reduced-density amorphous InGaZnO$_4$ (ρ = 4.75 g cm⁻³), Ga atom (bonded to 5 O; to 4 O without the defect; 3.96 Å from the defect) at an O vacancy (charge +2; the missing O was bonded to 1 In, 1 Ga and 1 Zn; nearest metals Zn at 2.0 Å, In at 2.3 Å, Ga at 2.9 Å, Zn at 3.2 Å and Ga at 3.3 Å) by HSE06 on r2SCAN geometries (remark: such values missed their lab check; a learned potential made the glass; the sign means little, as η is near 1) -> C_Q(⁷¹Ga) -28.6 MHz